According to optPBE-vdW, an IrIn3(001) slab in Cmcm (8.7 Å thin film) has an E_vac − EF of 4.09 eV.
According to PBEsol, Mn3Ga in P21/m (remark: doubtful) has an electronic DOS in a window of about ±0.4 eV centered on the Fermi energy of 1.017 states/eV per atom, a spin polarisation near the Fermi level of 0.17 % and a largest local magnetic moment (spin contribution) of 2.196 μB. Measurements on Mn3Ga (D0_22, I4/mmm) find an ordered moment of 3.29 μB (for Mn, 2b site, total magnitude, tilted 21 deg from c-axis, neutron diffraction).
According to optB88-vdW, Li3TaNb2Co3Al3 in Cc has a calculated energy gap of 0.00 eV.
According to LDA, a neutral Cu-on-Ca antisite defect in Ca2CuN2 in I4/mmm (25-atom cell, μi = μi(pure element)) (remark: doubtful: it includes the strain energy of another functional's geometry) has a defect formation energy of 4.51 eV.
According to PBEsol, the (110) surface of Fe2HfF8 in I-42m (10.4 Å film) (remark: doubtful: the cell isn't fully relaxed) has a surface energy per unit area of 0.71 J m-2.
According to PBEsol, BaMgPtGe2 in I-4m2 has a V/N of 21.5 Å3/atom.
At the HSE06+D3(BJ) level, a nanosheet of Te2SeO7 in Pmn21 (layer count 2) shows a conduction band minimum below the vacuum level of 4.58 eV.
According to MACE-MPA-0 (machine-learned potential), a Sc3Co2Zn(101) slab in P4/mmm (8.9 Å thin film) has a surface energy per unit area of 1.74 J m-2.
At the HSE06 level, a substitutional Sb impurity at the Po site in Ra2CuPoO6 in Fm-3m (1 of 4 replaced) shows an electronic DOS in a window of about ±0.4 eV centered on the Fermi energy of 0.232 states/eV per atom.
According to MGGAC, a beryllium diphosphide(001) slab in P41212 (12.7 Å thin film) has a conduction band minimum below the vacuum level of 3.94 eV.
According to HSE06, a neutral vacancy on the Ni sublattice in Zr2PdNiCu2Ga2 in P-4m2 (32-atom cell, μi = μi(pure element)) (remark: doubtful: it includes the strain energy of another functional's geometry) has a defect formation energy of 1.33 eV.
At the optB88-vdW level, Pd7CuAs2 in I4/mmm (remark: doubtful: it includes the strain energy of another functional's geometry) shows a ΔHf of -0.18 eV per atom.
At the HSE06 level, a Cs2LiCrBr6(10-10) slab in P-3m1 (12.9 Å thin film) shows a conduction band minimum below the vacuum level of 3.38 eV.
According to r2SCAN, an ordered Ta0.875Nb0.125(100) slab in I4/mmm (11.6 Å thin film) has a mean distance to the closest neighbouring atom of 2.784 Å, a height difference between the highest and lowest nuclei in the film of 9.191 Å and a shortest interatomic distance of 2.747 Å.
According to PET-OMat-S (machine-learned potential), CsRbH2BrCl3 in C2 has a transverse sound velocity vt of the polycrystalline aggregate of 1.335 km s⁻¹ and a Debye temperature from elastic wave velocities of 140.7 K.
At the HSE06+D3(BJ) level, a nanosheet of GaAlSe3 in C2/m (1 ML) (remark: doubtful: it includes the strain energy of another functional's geometry) shows a ΔHf of -0.66 eV per atom.